DFT results

compound	case	functional	remark	isotropic ⁷⁵As hyperfine coupling a [MHz]	axial ⁷⁵As hyperfine coupling b (A∥ = a + 2b) [MHz]
zinc-blende GaAs	gallium-on-arsenic antisite defect, charge -1, spin 1/2, about C3v symmetry, nucleus: As with 4 Ga at 2.45 to 2.46 Å, 8.09 Å from the atom with the most spin, mean of 3 alike	DD-PBE0 on HSE06 geometries	the isotropic part lacks core polarization	11.3	6.06